compound  case  method  remark  E$_{TS}$(covered) − E$_{TS}$(clean), both relative to the gas phase [eV]
the reaction (CH3)2NNH2* → N(CH3)2* + NH2* on Ru(0001) precovered with 1.9 (EtCp) per nm²  1.59 nm² cell  optB88-vdW//rev-vdW-DF2  the same calculation in rev-vdW-DF2 missed its lab check on clean surfaces' barriers; the clean surface's cell may differ in width  0.49
reaction Ni(CH2CHCH2)(Cp)* → Ni(CH2CHCH)(Cp)* + H* on Ni/Si-terminated NiSi(111) precovered with 2.6 Si per nm²  cell cross-section 1.16 nm^2  r²SCAN+rVV10//rev-vdW-DF2  the same calculation in rev-vdW-DF2 missed its lab check on clean surfaces' barriers; the clean surface was searched harder than the layer; it binds differently on the clean surface  0.08
reaction Rh(acac)(CO)2* → Rh(acac)(CO)* + CO* on Rh(111) precovered with 10.2 Si per nm²  1.57 nm² cell, acac: acetylacetonate  RPBE//rev-vdW-DF2  it binds differently on the clean surface  -0.32
bond cleavage in Al(CH$_3$)$_3$* yielding Al(CH$_3$)$_2$* and CH$_3$* on the Al-terminated θ-CuAl$_2$(001) facet with a pre-existing Cl adlayer of 5.5 atoms per nm²  cell cross-section 1.46 nm^2  optB88-vdW//rev-vdW-DF2  the same calculation in rev-vdW-DF2 missed its lab check on clean surfaces' barriers; the surface itself rearranges; the layer rearranges into a higher form than its reference, and a lower one may exist; it binds differently on the clean surface  0.32